Calculated properties

| crystal | symmetry | theory | ΔH$_{mix}$ relative to Mn$_2$Fe$_3$Al$_3$ (Immm) and Cu$_2$Fe$_3$Al$_3$ (Immm) [meV atom⁻¹] |
|---|---|---|---|
| MnCu$_3$Fe$_6$Al$_6$ | C2, #5 | MACE-MPA-0 (machine-learned potential) | 12.97 |